| formula | symmetry | case | functional | remark | result | measured |
|---|---|---|---|---|---|---|
| Si₃GeSn₂ | #44 | (1 0 0) face, H-terminated 8.3 Å slab | RPBE | doubtful: it includes the strain energy of another functional's geometry | surface energy relative to the bulk and H2 molecules 0.208 J/m² | - |
| BiCuOTe | #129 | (1 0 0) face, t_film = 8.0 Å | PBEsol | doubtful: the gap is so narrow that the bands may be crossed or inverted | calculated band gap 0.08 eV | bulk BiCuOTe (P4/nmm): band gap 0.4 eV (approximate value) |